Task: estimate the r2SCAN+rVV10//rev-vdW-DF2 result for an adlayer of CO on Ru(0001) (1.02 nm² cell) (remark: a forced packing, past saturation).
Answer: mean adsorption energy per adsorbate at 17.7 per nm² (negative values mean binding) -1.10 eV